Computed values

(100)-oriented CoLaBC surface (No. 129), 9.3 Å film by PBEsol -> near-Fermi-level density of states (DOS, window half-width ≈ 0.2 eV) 0.704 states/eV per atom, degree of spin polarisation around E$_F$ -45.23 %, largest local magnetic moment (spin contribution) 0.635 μB
TiSbTe (C2/m), neutral Ti-on-Te antisite, 30-atom cell by r²SCAN+D3(BJ) (remark: doubtful: the average over energy may be far from the value at the Fermi level itself, and can even change the other way) -> near-Fermi-level density of states (DOS, window half-width ≈ 0.4 eV) 0.429 states/eV per atom
Mo$_2$Nb$_2$C$_3$ (No. 12) by r²SCAN+SOC -> near-Fermi-level density of states (DOS, window half-width ≈ 0.4 eV) 0.407 states/eV per atom
MgAlGaS2Se2 (P1) by r2SCAN -> calculated band gap 3.05 eV
BiCuAu$_5$ (No. 123), silver incorporated on the bismuth sublattice, 1 in 4 by r2SCAN (remark: doubtful) -> substitutional energy 0.04 eV
Rh$_6$Hf$_2$C (No. 225), neutral carbon-site vacancy, 36-atom cell by r2SCAN -> near-Fermi-level density of states (DOS, window half-width ≈ 0.4 eV) 0.601 states/eV per atom
A15 Nb$_3$Si, gold incorporated on the silicon sublattice, 1 in 8 by HSE06 -> near-Fermi-level density of states (DOS, window half-width ≈ 0.4 eV) 0.793 states/eV per atom
In$_3$AlGa$_2$N$_6$ (No. 1) by r2SCAN -> onset of the high-absorption region (α ≥ 10/μm) 2.822 eV, spectral reflectance at 589 nm 19.37 %, real part of the complex refractive index at 589 nm 2.531, extinction coefficient at 589 nm 0.294, real part of the complex refractive index at 193 nm 2.411, extinction coefficient at 193 nm 1.186
Ta$_5$Ti$_2$ (No. 139), neutral titanium-site vacancy, 35-atom cell, Ta-rich by PBEsol (remark: doubtful: the cell's symmetry or starting geometry may have kept it from a lower structure) -> defect formation energy 1.56 eV
(110)-oriented ZnNiCoGe surface (No. 216), 4.0 Å film by r2SCAN -> surface energy per unit area 1.30 J m-2
MgHfAs2 (R-3m), (10-10) surface, 4.4 Å film by HSE06 -> near-Fermi-level density of states (DOS, window half-width ≈ 0.2 eV) 0.196 states/eV per atom
Zn$_2$Cd$_3$S$_3$Te$_2$ (No. 8), gallium incorporated on the cadmium sublattice (site 3 of 3), 1 in 9 by r2SCAN (remark: doubtful: the moment doesn't fit the electron count, so bands are partly filled on this k-mesh) -> cell spin magnetic moment 0.778 μB, largest local magnetic moment (spin contribution) 0.201 μB
Zn$_2$Au$_2$LaBa (No. 164), indium incorporated on the zinc sublattice, 1 in 8 by r2SCAN -> near-Fermi-level density of states (DOS, window half-width ≈ 0.4 eV) 0.710 states/eV per atom
Y$_2$Mg$_3$Si$_3$N$_8$ (No. 6) by r²SCAN+rVV10 -> calculated widest gap in the density of states around E$_F$ 1.549 eV, calculated electronic gap between occupied and empty levels 1.549 eV
Mg$_2$SeTe (No. 8), antimony incorporated on the selenium sublattice (site 2 of 2), 1 in 12 by PBEsol -> substitutional energy 3.11 eV
Ni$_4$Ru$_8$VTi$_3$ (No. 139) by PET-OMat-S (machine-learned potential) -> V/N 13.3 Å^3/atom